[r2SCAN] Ti3MoSi4 (space group Pmmm): average DOS within approximately ±0.4 eV of the Fermi level = 0.568 states/eV per atom